Simulation summary

GGA-PBEsol predicts that Rb4AuI3 (space group Cmmm) has a mean electron mass of 0.81 m_e.
r2SCAN+D3(BJ) gives In2Ga2S3Se (space group P3m1) a mean electron mass of 0.19 m_e.
HSE predicts that Hf2TiSnC4 (space group P3m1) has a mean electron mass of 0.58 m_e.
GGA-PBEsol predicts that Cs2K2ZnBi2 (space group R-3m) has a mean electron mass of 0.20 m_e.
DFT-LDA predicts that Sr2ZnTe2F2 (space group P-4m2) has a mean electron mass of 0.21 m_e.
GGA-PBEsol predicts that ordered CsLiS0.5Se0.5 (space group P4mm) (remark: doubtful) has a mean electron mass of 0.62 m_e.
r2SCAN+rVV10+SOC predicts that ScGaBi2S6 (space group Pm) (remark: doubtful) has a mean electron mass of 0.78 m_e.
r²SCAN gives Li2RaSiS4 (space group I-42m) a mean electron mass of 0.45 m_e.
r2SCAN+D3(BJ) gives Mg6Te5S (space group Pm) a mean electron mass of 0.26 m_e.
mBJ predicts that Be2SnZn2S5 (space group Imm2) has a mean electron mass of 0.47 m_e.
r²SCAN predicts that Cs2K2BeBi2 (space group R3m) has a mean electron mass of 0.25 m_e.
r²SCAN predicts that ordered MgZnSn0.5Si0.5O4 (space group C2/m) has a mean electron mass of 0.31 m_e.
WC predicts that KGeO6I (space group P312) has a mean electron mass of 0.69 m_e.
GGA-PBEsol predicts that KLi2SbS4 (space group I-42m) has a mean electron mass of 0.63 m_e.
r2SCAN+rVV10 gives Pb3ZnSe3Te (space group R3m) (remark: doubtful) a mean electron mass of 0.21 m_e.
r²SCAN predicts that Li4AgBr5 (space group R3m) has a mean electron mass of 0.53 m_e.